At the transition-state theory on optB88-vdW//r2SCAN+rVV10 (no better than guessing on published processes) level, the initial uptake of (cyclopentadienyl)tris(dimethylamido)hafnium with no inhibitor on bare Cu(111) versus β-Si3N4(0001) with 6.0 Si-H and 6.0 NH per nm² (partial pressure of the precursor: 10 Pa) (remark: r2SCAN+rVV10 missed its lab check on sticking probabilities; first steps on ideal surfaces, not a film's selectivity; this approach missed its lab check on selectivity; uptake on Cu(111) may be too high) shows a log10 of the uptake rate on Cu(111) over that on H-terminated Si3N4 at 150 °C of 19.0, a log10 of the uptake rate on Cu(111) over that on H-terminated Si3N4 at 250 °C of 16.5 and a log10 of the uptake rate on Cu(111) over that on H-terminated Si3N4 at 350 °C of 14.4.